A Cl atom (in Cl3Si; bonded to Si, and to Hf of the surface) of reacted SiCl4 (split into Cl3Si (on Hf and O) and Cl (on Hf)) on monoclinic HfO$_2$ with a fluorinated (001) face carrying bridging fluorine at an areal density of 7.6 nm⁻² (areal coverage of 0.95 per square nanometer) was studied in r2SCAN ΔSCF on r2SCAN+rVV10 geometries (remark: its lab check passed, but had no case like this; one of several forms of this termination; the surface is metastable, as it has a lower form; other products may be lower), where its BE(Cl 2p3/2) relative to E$_{vac}$ of the surface prior to adsorption (single-line experimental calibration) equals 205.82 eV.
A Cl atom (bonded to Al; accepting an H bond from O; one of 2 alike) of intact adsorbed AlCl3 on α-quartz SiO$_2$(10$\bar{1}$0) with 7.6 vicinal silanols per nm² (areal coverage of 0.76 per square nanometer) was studied in PBEsol ΔSCF on r2SCAN+rVV10 geometries (remark: its lab check passed, but had no case like this), where its BE(Cl 2p3/2) relative to E$_{vac}$ of the surface prior to adsorption (single-line experimental calibration) equals 205.06 eV.
Within HSE06 ΔSCF on r2SCAN+rVV10 geometries, a Cl atom (in Cl2HSi; bonded to Si, and to Ga of the surface) of reacted SiHCl3 (split into Cl2HSi (on Ga and O) and Cl (on Ga)) on bare β-Ga2O3(010) (coverage 0.73 per nm²) (remark: its lab check passed, but had no case like this; the surface is metastable, as it has a lower form; other products may be lower) is found to have a BE(Cl 2p3/2) relative to E$_{vac}$ of the surface prior to adsorption (single-line experimental calibration) of 206.68 eV.
Within r2SCAN ΔSCF on r2SCAN+rVV10 geometries, a Cl atom (bonded to Ga of the surface) of reacted Cl2 (split into Cl (on N) and Cl (on Ga)) on clean (10$\bar{1}$0)-oriented GaN surface (areal coverage of 1.01 per square nanometer) (remark: its lab check passed, but had no case like this; other products may be lower) is found to have a BE(Cl 2p3/2) relative to E$_{vac}$ of the surface prior to adsorption (single-line experimental calibration) of 203.40 eV.
Within HSE06 ΔSCF on r2SCAN+rVV10 geometries, a Cl atom (bonded to Al; accepting 2 H bonds from O) of intact adsorbed AlMe2Cl on amorphous Si$_2$N$_2$O slab with 1.7 NH$_2$/nm², 3.4 OH/nm² and 3.4 NH/nm² on its surface (areal coverage of 0.85 per square nanometer) (remark: its lab check passed, but had no case like this; one small patch, and a learned potential made the glass; the surface is metastable, as it has a lower form) is found to have a BE(Cl 2p3/2) relative to E$_{vac}$ of the surface prior to adsorption (single-line experimental calibration) of 203.91 eV.
Within r2SCAN ΔSCF on r2SCAN+rVV10 geometries, a Cl atom (bonded to Hf; one of 4 alike) of intact adsorbed HfCl4 on H-terminated Ge(100)-(2×1) (one H per dimer atom) (areal coverage of 0.78 per square nanometer) (remark: its lab check passed, but had no case like this) is found to have a BE(Cl 2p3/2) relative to E$_{vac}$ of the surface prior to adsorption (single-line experimental calibration) of 204.27 eV.
Within r2SCAN ΔSCF on r2SCAN+rVV10 geometries, a Cl atom (in Cl3Zr; bonded to Zr, and to 2 Zn of the surface) of reacted ZrCl4 (split into Cl3F2Zr (with F2 from the slab, on O and Zn) and Cl (on Zn)) on fluorinated wurtzite ZnO(10$\bar{1}$0) with 11.9 F per nm² (areal coverage of 0.75 per square nanometer) (remark: its lab check passed, but had no case like this; the surface is metastable, as it has a lower form; other products may be lower) is found to have a BE(Cl 2p3/2) relative to E$_{vac}$ of the surface prior to adsorption (single-line experimental calibration) of 205.86 eV.
A Cl atom (bonded to Si; one of 2 alike) of intact adsorbed SiHCl3 on bare AlN(10-10) (coverage 1.08 per nm²) was studied in PBEsol ΔSCF on r2SCAN+rVV10 geometries (remark: its lab check passed, but had no case like this; partly dissociated, with a bond stretched by over 18%; at best metastable, as a reacted form is lower), where its BE(Cl 2p3/2) relative to E$_{vac}$ of the surface prior to adsorption (single-line experimental calibration) equals 204.79 eV.
A Cl atom (bonded to 4 Cu of the surface) of adsorbed atomic Cl on clean Cu(100) (areal coverage of 0.99 per square nanometer) was studied in RPBE ΔSCF on r2SCAN+rVV10 geometries, where its Cl 2p3/2 core-level binding energy (CLBE, Fermi-level reference, aligned to one measured peak) equals 198.74 eV.
A Cl atom (bonded to Al; accepting an H bond from N) of intact adsorbed AlMe2Cl on a-Si$_3$N$_4$ with 4.3 F/nm² and 4.3 NH/nm² (areal coverage of 0.86 per square nanometer) was studied in HSE06 ΔSCF on r2SCAN+rVV10 geometries (remark: its lab check passed, but had no case like this; one small patch, and a learned potential made the glass; the surface is metastable, as it has a lower form), where its BE(Cl 2p3/2) relative to E$_{vac}$ of the surface prior to adsorption (single-line experimental calibration) equals 203.25 eV.
A Cl atom (bonded to Al) of intact adsorbed AlCl3 on bare amorphous Al2O3 (coverage 0.90 per nm²) was studied in r2SCAN ΔSCF on r2SCAN+rVV10 geometries (remark: its lab check passed, but had no case like this; one small patch, and a learned potential made the glass; partly dissociated, with a bond stretched by over 18%; a bond of the surface opens), where its BE(Cl 2p3/2) relative to E$_{vac}$ of the surface prior to adsorption (single-line experimental calibration) equals 204.93 eV.
A Cl atom (in Cl4Nb; bonded to Nb, and to Ir of the surface; Cl-Nb 2.52 Å, Cl-surface Ir 2.42 Å; one of 2 alike) of reacted NbCl5 (split into Cl4Nb (on Ir and O) and Cl (on Ir)) on Ir(111) with one fcc-bound O atom per four top-layer Ir atoms (2×2 periodicity) (areal coverage of 0.98 per square nanometer) was studied in r2SCAN ΔSCF on r2SCAN+rVV10 geometries (remark: its lab check passed, but had no case like this; other products may be lower), where its Cl 2p3/2 core-level binding energy (CLBE, Fermi-level reference, aligned to one measured peak) equals 198.07 eV.
A Cl atom (in Cl3Si; bonded to Si, and to La of the surface; one of 3 alike) of reacted SiCl4 (split into Cl3Si (on La and O) and Cl (on La)) on pristine hexagonal La$_2$O$_3$(0001) (areal coverage of 0.83 per square nanometer) was studied in HSE06 ΔSCF on r2SCAN+rVV10 geometries (remark: its lab check passed, but had no case like this; other products may be lower; a little less sure, as it converged slowly), where its BE(Cl 2p3/2) relative to E$_{vac}$ of the surface prior to adsorption (single-line experimental calibration) equals 205.37 eV.
A Cl atom (bonded to Si, and to Zr of the surface; one of 3 alike) of intact adsorbed Si2Cl6 on clean m-ZrO$_2$($\bar{1}$11) (areal coverage of 0.75 per square nanometer) was studied in PBEsol ΔSCF on r2SCAN+rVV10 geometries (remark: its lab check passed, but had no case like this; at best metastable, as a reacted form is lower), where its BE(Cl 2p3/2) relative to E$_{vac}$ of the surface prior to adsorption (single-line experimental calibration) equals 204.62 eV.
Within r2SCAN ΔSCF on r2SCAN+rVV10 geometries, a Cl atom (in AlCl2; bonded to Al) of the adsorbed product of the step O-H* + AlCl3 → O-AlCl2* + HCl on amorphous Ta$_2$O$_5$ surface with OH at an areal density of 4.7 nm⁻² (areal coverage of 0.79 per square nanometer) (remark: its lab check passed, but had no case like this; one small patch, and a learned potential made the glass; the surface is metastable, as it has a lower form; the product may have lower forms) is found to have a BE(Cl 2p3/2) relative to E$_{vac}$ of the surface prior to adsorption (single-line experimental calibration) of 202.91 eV.
Within PBEsol ΔSCF on r2SCAN+rVV10 geometries, a Cl atom (bonded to Al of the surface) of the adsorbed product of the step BCl3 → BCl2* + Cl* on bare Al(111) (coverage 0.91 per nm²) (remark: its lab check passed, but had no case like this; the product may have lower forms) is found to have a Cl 2p3/2 core-level binding energy (CLBE, Fermi-level reference, aligned to one measured peak) of 198.16 eV.
Within r2SCAN ΔSCF on r2SCAN+rVV10 geometries, a Cl atom (bonded to Ti of the surface) of reacted SiMe3Cl (split into C3H9Si (on O) and Cl (on Ti)) on clean rutile TiO$_2$(110) (areal coverage of 0.87 per square nanometer) (remark: its lab check passed, but had no case like this; other products may be lower) is found to have a BE(Cl 2p3/2) relative to E$_{vac}$ of the surface prior to adsorption (single-line experimental calibration) of 203.90 eV.
Within PBEsol ΔSCF on r2SCAN+rVV10 geometries, a Cl atom (in Cl3Si; bonded to Si; one of 3 alike) of the adsorbed product of the step SiCl3* → SiCl2* + Cl* (earlier: Si2Cl6 dissociates at its bond to SiCl3; SiCl3 = trichlorosilyl) on Si(100)-p(2×2) (clean, buckled dimers) (areal coverage of 0.85 per square nanometer) (remark: its lab check passed, but had no case like this; the product may have lower forms) is found to have a BE(Cl 2p3/2) relative to E$_{vac}$ of the surface prior to adsorption (single-line experimental calibration) of 204.58 eV.
A Cl atom (bonded to Mo, and to C of the surface) of intact adsorbed MoO2Cl2 on bare diamond(100), with symmetric dimers (2×1) (coverage 0.99 per nm²) was studied in PBEsol ΔSCF on r2SCAN+rVV10 geometries (remark: its lab check passed, but had no case like this; partly dissociated, with a bond stretched by over 18%), where its BE(Cl 2p3/2) relative to E$_{vac}$ of the surface prior to adsorption (single-line experimental calibration) equals 205.60 eV.
A Cl atom (in Cl2Ga; bonded to Ga, and to Si of the surface) of reacted GaCl3 (split into Cl2Ga (on Co and Si) and Cl (on Co and Si)) on bare CoSi2(111), ending in a Si-Co-Si trilayer (coverage 0.91 per nm²) was studied in PBEsol ΔSCF on r2SCAN+rVV10 geometries (remark: its lab check passed, but had no case like this; other products may be lower), where its Cl 2p3/2 core-level binding energy (CLBE, Fermi-level reference, aligned to one measured peak) equals 198.75 eV.
Within HSE06 ΔSCF on r2SCAN+rVV10 geometries, a Cl atom (in Cl3Si; bonded to Si; Cl-Si 2.11 Å) of the adsorbed product of the step Si2Cl6 → SiCl3* + SiCl3* (SiCl3 = trichlorosilyl) on clean (100)-oriented MgO surface (areal coverage of 0.71 per square nanometer) (remark: its lab check passed, but had no case like this; the product may have lower forms) is found to have a BE(Cl 2p3/2) relative to E$_{vac}$ of the surface prior to adsorption (single-line experimental calibration) of 202.97 eV.
A Cl atom (in Cl5Si2; bonded to Si; accepting an H bond from O) of the adsorbed product of the step O-H* + Si2Cl6 → O-Si(SiCl3)Cl2* + HCl (SiCl3 = trichlorosilyl) on hydroxylated bixbyite In$_2$O$_3$(111) surface with 3.4 bridging OH groups per nm² (areal coverage of 0.56 per square nanometer) was studied in r2SCAN ΔSCF on r2SCAN+rVV10 geometries (remark: its lab check passed, but had no case like this; the product may have lower forms), where its BE(Cl 2p3/2) relative to E$_{vac}$ of the surface prior to adsorption (single-line experimental calibration) equals 202.63 eV.
A Cl atom (in Cl3Si; bonded to Si, and to Ru of the surface; one of 4 alike) of the adsorbed product of the step Si2Cl6 → SiCl3* + SiCl3* (SiCl3 = trichlorosilyl) on Ru(0001), with a quarter layer of O in hcp hollows (2×2) (coverage 0.99 per nm²) was studied in PBEsol ΔSCF on r2SCAN+rVV10 geometries (remark: its lab check passed, but had no case like this; the product may have lower forms), where its Cl 2p3/2 core-level binding energy (CLBE, Fermi-level reference, aligned to one measured peak) equals 199.39 eV.
Within PBEsol ΔSCF on HSE06 geometries, an added Cl atom (bonded to 1 Al at 2.32 Å; 0.2 Å into the GaAs from the interface) at an As dangling bond (backed by two Ga) with added Cl (charge 0; 0.5 Å into the GaAs from the interface) in a stack of Al$_2$O$_3$ film on the As-terminated GaAs(001) substrate (remark: atoms' shifts narrowly missed their lab check; one small model of the interface; the passivant doesn't stay bonded at the defect; the defect has rebonded away from its first site) is found to have a Cl 2p3/2 core-level energy below the GaAs valence band maximum, with one-point calibration to experiment of 198.30 eV.